First-principles data

## CuMoHf2 (space group P4/mmm)
DFT (PBEsol) results
density of states N(E) averaged over approximately EF ± 0.2 eV: 0.854 states/eV per atom
average electron speed at the Fermi level: 4.039 10⁵ m/s
polycrystalline shear modulus in the Voigt-Reuss-Hill approximation: 57.15 GPa
Young's modulus (Voigt–Reuss–Hill average): 151.9 GPa
elastic stiffness coefficient c11: 236.5 GPa
elastic stiffness coefficient c12: 129.3 GPa